At the HISS level, three-coordinated Si defect (2 × Si, 1 × O neighbors) near the interface of Si(001) with a SiO2/HfO2 stack, SiO2 next to the Si (0.6 Å into the Si from interface 1, the upper (001) face of Si against SiO2, total charge 0, reaction: Si-H + H2O → Si-OH + H2) (remark: one path at one site in one model; not checked against measurements) shows a transition-state energy ETS referenced to the isolated neutral passivated dangling bond and H2O(g) of 2.02 eV.